Simulation summary

Crystal & Space group & Case & experimental value & Functional & Remark & Result \\
\hline
lanthanum yttrium oxide LaYO3 & P3m1, trigonal & (11-20) facet, film thickness 3.8 Å & - & HSE06@PBE & - & electron affinity (EA) 1.28 eV \\
Ru & - & (0001) film, ~8 Å thick, outermost Ru replaced by Co & - & DFT (PBEsol) & - & average nearest-neighbour interatomic distance 2.500 Å; z_max − z_min of the atomic positions 5.992 Å; nearest-neighbour distance from a substitution site to the rest of the slab 2.500 Å \\
CdZnSe2 & R3m & (11-20) surface, 4.1 Å film & - & HSE06@PBE & - & electron affinity (EA) 3.38 eV \\
MnSb4 & C2/m & (110) surface, 7.9 Å film & - & PET-OMat-S (machine-learned potential) & - & surface energy per unit area 0.59 J m⁻² \\
(100) In2SeS surface & Pmn2_1, orthorhombic & film thickness 8.2 Å & - & BLYP+D3 & - & ionization potential (IP) 5.25 eV \\
CdZn2SSe2 & Cm & - & - & DFT (PBEsol) & - & calculated energy band gap 0.83 eV \\
(10-10) wurtzite AlN surface & P6_3mc, hexagonal & film thickness 5.4 Å & bulk AlN (hexagonal, P63mc): band gap = 6.28 eV (0 K) & rSCAN & - & calculated energy band gap 2.98 eV \\
(010) BaNCSCl surface & P2_1/m, monoclinic & film thickness 7.0 Å & - & LAK & doubtful: it includes the strain energy of another functional's geometry & surface energy per unit area 0.40 J m⁻² \\
(0001) rhombohedral In2O3 surface & - & film thickness 7.4 Å & In2O3 (Ia-3): ionisation energy = 8.15 eV & rev-vdW-DF2 & - & ionization potential (IP) 6.83 eV \\
(110) c-BN surface & - & film thickness 7.7 Å & BN (cubic, F-43m): electron affinity = -0.3 eV & DFT (PBEsol) & - & electron affinity (EA) 4.27 eV \\
defect chalcopyrite HgIn2Te4 & I-4 & - & a = 6.18, c = 12.3 Å & DFT (r2SCAN) & - & lattice parameter along the a axis 6.358 Å; length of lattice vector c 12.57 Å \\
GaIn6P7 & R3m & neutral In vacancy (site 2 of 6), 42-atom cell & - & DFT (PBEsol) & doubtful & M_tot per cell 0.975 μ_B; largest atomic spin magnetic moment 0.132 μ_B \\
TaNbAsP & Imm2 & (010) surface, 6.8 Å film & - & PW91 & - & work function 4.71 eV \\
Pt2Si & I4/mmm & (101) surface, 13.1 Å film & - & DFT (PBEsol) & - & calculated energy band gap 0.00 eV \\
Ru-Al compound RuAl2 & - & (10-10) film, slab thickness ca. 15 Å, Miller indices {211} in the underlying cubic lattice, Mg substitution at the outermost Al positions & - & DFT (PBEsol) & - & average nearest-neighbour interatomic distance 2.524 Å; z_max − z_min of the atomic positions 14.47 Å; nearest-neighbour distance from a substitution site to the rest of the slab 2.639 Å \\
Ge11Si4C & Pm & neutral Si vacancy (site 1 of 4), 32-atom cell, from the pure elements & - & MACE-MPA-0 (machine-learned potential) & - & formation energy 1.60 eV \\